First-principles data

Measurements on CdS (P63mc) find a band gap of 2.42 eV (hexagonal). We ran PBEsol0 on wurtzite cadmium sulfide and found that its calculated energy gap is 2.58 eV.